Simulation summary

Task: estimate the r²SCAN result for Sn<sub>3</sub>PtCa<sub>2</sub> in #8.
Answer: density of states at the Fermi energy including spin-orbit interaction 0.41 per eV per atom

Q: What does r2SCAN+U give for CrO<sub>5</sub>P in #9?
A: The hole eff. mass (12° from [10−1]) is 3.2 m0, the hole effective mass along the b axis is 3.8 m0 and the hole eff. mass (7° from [101]) is 7.6 m0.

Task: estimate the r²SCAN result for U<sub>2</sub>LaLi<sub>3</sub>Se<sub>6</sub> in #12.
Answer: number of 4p electrons per selenium atom in filled states 4.7 and Se 4p-band center vs. VBM (occupied states) -3.44 eV

Q: What does r²SCAN give for V<sub>2</sub>GdLaO<sub>8</sub> in #119?
A: The formation energy relative to the convex hull is 10 meV/atom, the cohesion energy is 6.59 eV/atom and the volumetric mass density is 5.03 g/cm³.

Q: What does r²SCAN give for CuMgNaH<sub>4</sub> in #11?
A: The formation energy relative to the convex hull is 12 meV/atom, the cohesion energy is 2.49 eV/atom and the volumetric mass density is 2.53 g/cm³.

Task: estimate the r²SCAN result for AgDySi in #189.
Answer: spectral position of the reflectivity minimum 570 nm and R<sub>min</sub> at the reflectivity dip 46 %

Q: What does r2SCAN+rVV10 give for AuAgLi<sub>2</sub>I<sub>4</sub> in #121?
A: The number of 4d electrons per silver atom in filled states is 9.9, the Ag 4d-band center vs. VBM (occupied states) is -2.96 eV, the number of 5d electrons per gold atom in filled states is 9.8, the Au 5d-band center vs. VBM (occupied states) is -2.38 eV, the number of 5p electrons per iodine atom in filled states is 5.5 and the I 5p-band center vs. VBM (occupied states) is -2.42 eV.

Q: What does r²SCAN give for InSrN in #129 (remark: metallic, and in good metals electrons carry most of the heat)?
A: The K/G is 1.55, the longitudinal sound velocity v<sub>L</sub> is 4.57 km s⁻¹, the v<sub>t</sub> is 2.69 km s⁻¹, the average elastic wave velocity v<sub>m</sub> is 2.98 km s⁻¹, the Debye temperature is 323 K and the κ<sub>ph</sub>,min is 0.73 W/mK.

Q: What does r²SCAN give for TiRhCuAl in F-43m?
A: The shortest Rh–Al distance is 2.62 angstrom, the shortest Ti–Cu distance is 2.62 angstrom and the shortest Ti–Rh distance is 2.62 angstrom.

Task: estimate the r²SCAN result for Cd(SH)Cl in Pmn21.
Answer: number of 3p electrons per chlorine atom in filled states 5.7 and Cl 3p-band center vs. VBM (occupied states) -2.43 eV

Q: What does r2SCAN shifted to the HSE06 gap give for BaZnBe2F8 in C2/m?
A: The RI (589 nm, ⊥ bc plane) is 1.41, the real part of the refractive index for E ∥ b at 589 nm is 1.41 and the real part of the refractive index for E ∥ c at 589 nm is 1.43.

Q: What does r²SCAN give for stannite Cu2MnSnS4 in I-42m?
A: The Mn NQCC (absolute value) is 7.03 MHz, the highest-frequency Mn NQR line is 2.11 MHz, the electric field gradient V<sub>zz</sub> at Sn is 0.085 ×10²¹ V/m², the quadrupole asymmetry parameter for tin is 0.82, the electric field gradient V<sub>zz</sub> at S is 11.3 ×10²¹ V/m² and the quadrupole asymmetry parameter for sulfur is 0.04.

Task: estimate the r²SCAN result for Ag<sub>6</sub>CaO<sub>8</sub> in #225.
Answer: orbital-resolved DOS at E<sub>F</sub> for Ag 4d (eV⁻¹ per Ag atom) 0.49, orbital-resolved DOS at E<sub>F</sub> for Ca 3d (eV⁻¹ per Ca atom) 0.073 and orbital-resolved DOS at E<sub>F</sub> for O 2p (eV⁻¹ per O atom) 0.48

Task: estimate the r²SCAN result for InMgFrF<sub>6</sub> in #74.
Answer: conduction-band effective mass 0.57 m0

Q: What does r²SCAN give for Pt<sub>2</sub>CaGe<sub>3</sub> in #12?
A: The orbital-resolved DOS at E<sub>F</sub> for Ca 3d (eV⁻¹ per Ca atom) is 0.23, the orbital-resolved DOS at E<sub>F</sub> for Pt 5d (eV⁻¹ per Pt atom) is 0.23, the orbital-resolved DOS at E<sub>F</sub> for Ge 4s (eV⁻¹ per Ge atom) is 0.063 and the orbital-resolved DOS at E<sub>F</sub> for Ge 4p (eV⁻¹ per Ge atom) is 0.29.

Q: What does r²SCAN give for YRhAl11 in C2/m?
A: The plasma energy is 5.47 eV, the Fermi velocity v<sub>F</sub> (rms) is 6.98 ×10⁵ m/s, the product of electrical resistivity ρ and carrier mean free path λ is 12.6 ×10⁻¹⁶ Ω m², the smallest intraband plasma frequency is 4.33 eV, the maximum plasma frequency is 6.56 eV and the resistivity–mean free path product along the best axis is 9.11 ×10⁻¹⁶ Ω m².

Task: estimate the r²SCAN result for cerium diphosphide in #14.
Answer: plasma energy 1.04 eV, Fermi velocity v<sub>F</sub> (rms) 1.62 ×10⁵ m/s, product of electrical resistivity ρ and carrier mean free path λ 103 ×10⁻¹⁶ Ω m², smallest intraband plasma frequency 0.77 eV, maximum plasma frequency 1.21 eV and resistivity–mean free path product along the best axis 83.6 ×10⁻¹⁶ Ω m²

Task: estimate the r²SCAN result for La<sub>3</sub>Ge<sub>2</sub>Si<sub>2</sub> in #12.
Answer: number of 4p electrons per germanium atom in filled states 2.9, band center ε_4p − E<sub>F</sub> of occupied Ge states -2.17 eV, number of 3p electrons per silicon atom in filled states 2.7 and band center ε_3p − E<sub>F</sub> of occupied Si states -3.55 eV

Q: What does r²SCAN give for TaFeRh2 in P4/mmm?
A: The interband part of Im ε(ω) at a photon energy of 0.5 eV is 23, the interband part of Im ε(ω) at a photon energy of 0.75 eV is 19, the interband part of Im ε(ω) at a photon energy of 1 eV is 18, the interband part of Im ε(ω) at a photon energy of 1.25 eV is 16, the interband part of Im ε(ω) at a photon energy of 1.5 eV is 22 and the interband part of Im ε(ω) at a photon energy of 2 eV is 37.

Task: estimate the r2SCAN+rVV10 result for InSb<sub>2</sub>Te in #12.
Answer: band center ε_5p − E<sub>F</sub> of occupied Sb states -3.16 eV, number of 5s electrons per tellurium atom in filled states 1.8, band center ε_5s − E<sub>F</sub> of occupied Te states -11.46 eV, number of 5p electrons per tellurium atom in filled states 4.2 and band center ε_5p − E<sub>F</sub> of occupied Te states -3.11 eV

Task: estimate the r2SCAN shifted to the HSE06 gap result for HfAuGa in F-43m.
Answer: refractive index in the long-wavelength limit 4.19, electronic dielectric constant 17.6, refractive index at 589 nm 5.19, direct absorption edge (α = 1 μm⁻¹) 1.31 eV, theoretical absorption threshold measured from the band-gap energy 0.49 eV and direct absorption edge (α = 10 μm⁻¹) 1.57 eV

Task: estimate the r²SCAN result for Al<sub>15</sub>ZrTb<sub>4</sub> in #166.
Answer: plasma energy 3.81 eV, Fermi velocity v<sub>F</sub> (rms) 6.47 ×10⁵ m/s, product of electrical resistivity ρ and carrier mean free path λ 23.6 ×10⁻¹⁶ Ω m², smallest intraband plasma frequency 3.49 eV, maximum plasma frequency 3.96 eV and resistivity–mean free path product along the best axis 21.5 ×10⁻¹⁶ Ω m²

Q: What does r2SCAN shifted to the HSE06 gap give for magnesium carbonate in #62?
A: The direct absorption edge (α = 1 μm⁻¹) is 7.58 eV, the theoretical absorption threshold measured from the band-gap energy is 0.84 eV, the direct absorption edge (α = 10 μm⁻¹) is 8.35 eV, the 589 nm absorption coefficient due to k-conserving transitions is 0.00 per μm and the η<sub>max</sub> of an ideal 0.5 μm thick solar cell (direct transitions only) is 0.0 %.

Q: What does r2SCAN+rVV10 shifted to the HSE06 gap give for Sb₂OSeS in C2/m?
A: The theoretical absorption threshold measured from the band-gap energy is 0.05 eV, the direct absorption edge (α = 10 μm⁻¹) is 2.50 eV, the 589 nm absorption coefficient due to k-conserving transitions is 3.4 per μm and the η<sub>max</sub> of an ideal 0.5 μm thick solar cell (direct transitions only) is 27.0 %.

Task: estimate the r2SCAN+U result for PdCoMgO<sub>4</sub> in #74.
Answer: effective mass of electrons along the crystallographic a axis 0.77 m0, conduction-band effective mass along b 0.78 m0 and electron effective mass m<sub>e</sub>* along the c direction 0.85 m0

Task: estimate the r²SCAN result for Cu<sub>2</sub>Ti<sub>3</sub>Zr<sub>2</sub> in #160.
Answer: plasma energy 2.18 eV, Fermi velocity v<sub>F</sub> (rms) 2.18 ×10⁵ m/s, product of electrical resistivity ρ and carrier mean free path λ 24.4 ×10⁻¹⁶ Ω m², smallest intraband plasma frequency 2.15 eV, maximum plasma frequency 2.24 eV and resistivity–mean free path product along the best axis 24.2 ×10⁻¹⁶ Ω m²

Q: What does r²SCAN give for Co<sub>2</sub>Ca<sub>2</sub>Si<sub>2</sub>C in #12?
A: The g(E<sub>F</sub>) is 0.39 per eV per atom.

Q: What does r²SCAN give for Sn<sub>3</sub>Ca<sub>5</sub>Sr<sub>2</sub>N<sub>2</sub> in #65 (remark: metallic, and in good metals electrons carry most of the heat)?
A: The K/G is 1.27, the longitudinal sound velocity v<sub>L</sub> is 4.88 km s⁻¹, the v<sub>t</sub> is 3.02 km s⁻¹, the average elastic wave velocity v<sub>m</sub> is 3.33 km s⁻¹, the Debye temperature is 337 K and the κ<sub>ph</sub>,min is 0.70 W/mK.

Task: estimate the r²SCAN result for Ba<sub>2</sub>Ge in #62.
Answer: shortest Ba–Ge distance 3.33 angstrom

Q: What does r2SCAN+rVV10 shifted to the HSE06 gap give for Sr4Sb2O in P21/m?
A: The theoretical absorption threshold measured from the band-gap energy is 0.26 eV, the direct absorption edge (α = 10 μm⁻¹) is 2.03 eV, the 589 nm absorption coefficient due to k-conserving transitions is 11 per μm and the η<sub>max</sub> of an ideal 0.5 μm thick solar cell (direct transitions only) is 25.9 %.

Task: estimate the r2SCAN+rVV10 result for VTl<sub>2</sub>CsBr<sub>8</sub> in #10.
Answer: volume 33 Å3/atom

Q: What does r²SCAN give for Ag3Au4In in I4/mmm?
A: The orbital-resolved DOS at E<sub>F</sub> for Ag 4d (eV⁻¹ per Ag atom) is 0.039, the orbital-resolved DOS at E<sub>F</sub> for Au 5d (eV⁻¹ per Au atom) is 0.078, the orbital-resolved DOS at E<sub>F</sub> for In 5s (eV⁻¹ per In atom) is 0.14 and the orbital-resolved DOS at E<sub>F</sub> for In 5p (eV⁻¹ per In atom) is 0.37.